Computed values

According to r2SCAN+rVV10, a shorted thin-film capacitor of wurtzite-structured Al0.86Sc0.14N(0001) with Nb-terminated NbN(111) as top and bottom electrodes (8 cation monolayers, zigzag-chain minority-cation order, rs-NbN epitaxially strained to the film, abrupt interfaces, single-domain state, values for the interface that P points toward) (remark: not checked against measurements) has a vertical distance between the outermost film cations and the electrode's surface plane of 2.61 angstrom, a buckling of the interfacial electrode plane of 0.62 angstrom, a total Bader charge in the interface-side half of the electrode slab of -0.70 e/nm², an average net charge on the film's outermost nitrogen atoms from Bader analysis of -2.34 e and a maximum protrusion of film nitrogen beyond the film's outermost cations of -0.15 angstrom.
At the ωB97M-V/SMD//B3LYP-D4 level, the aqueous oxidation of the Si-Si bond of SiH3-SiH3 (a cluster model of silicon) by H2O2 with HCl (nonconcerted oxidation, 3 additional explicit H₂O, 1 M preformed etchant complex) (remark: this method missed its lab check; the vibrations don't confirm a saddle) shows an electronic energy of TS1 (Si–O bond formation) relative to the isolated reactants of 93.2 kJ/mol.
According to DD-RSH-CAM, interstitial Na (Na(i)) in alpha-quartz GeO2 [P3_121, trigonal] (remark: a lower state may be missing; the host's gap may be too wide; this method missed its lab check) has a donor ionization energy (1+/0) of 0.29 eV.
At the rev-vdW-DF2 level, the HCOOH* → CHOH* + O* step on an Ir(111) slab with 2.5 Me-amd per nm² already adsorbed (1.61 nm² cell, Me-amd: N,N'-dimethylacetamidinate) (remark: this method missed its lab check on clean surfaces' barriers; it binds differently on the clean surface; the clean surface's cell may differ in width) shows a ΔEa,app (covered − clean), with gas-phase reference states of -0.04 eV.